First-principles data

At the rVV10 level, AsTe (space group I4/mmm, #139) shows a density of states within about 0.2 eV of the Fermi level of 0.387 states/eV per atom and a mean Fermi velocity of 11.27 10⁵ m/s.
At the GGA-PBEsol level, LiCo2Si (lithium cobalt silicide) (space group Fm-3m, #225) shows a density of states within about 0.2 eV of the Fermi level of 0.590 states/eV per atom and a mean Fermi velocity of 3.785 10⁵ m/s.
At the rVV10 level, KAu2P2 (space group I4/mmm) (on the lattice of KRh2P2) shows a density of states within about 0.2 eV of the Fermi level of 0.601 states/eV per atom.
According to BEEF-vdW, LaIn2Ge2 (lanthanum indium germanide) (space group P-3m1, #164) has a density of states within about 0.2 eV of the Fermi level of 0.408 states/eV per atom.